DFT results

According to r2SCAN+rVV10, a free-standing (001) film of 2 cation layers cut from polar orthorhombic (Pca21) ZrO2 (polar axis c, with 1 × (F⁻ added on the positive face and O replaced by F on the negative face) per 27 Å² cell, faces named by its polarization as cut) (remark: not checked against measurements; the film left that phase as it relaxed, and what it became depends on the search) has a mean cation–anion bond length in cation layer 1 (numbered from the positively polarized face) of 2.040 Å and a mean cation–anion bond length in cation layer 2 (numbered from the positively polarized face) of 2.096 Å. According to r2SCAN+rVV10, a t-HfO2 (112) slab in vacuum (P42/nmc, 8 cation layers) (Miller indices referred to a 3.6 × 3.6 × 5.2 Å cell, under -1.5% biaxial strain, clean surfaces) (remark: not checked against measurements; it may have no barrier to the lower form; only metastable) has an avg. bond length (cation layer no. 1 from the surface, top/bottom avg.) of 2.088 Å, an avg. bond length (cation layer no. 2 from the surface, top/bottom avg.) of 2.099 Å, an avg. bond length (cation layer no. 3 from the surface, top/bottom avg.) of 2.152 Å and an avg. bond length (cation layer no. 4 from the surface, top/bottom avg.) of 2.112 Å.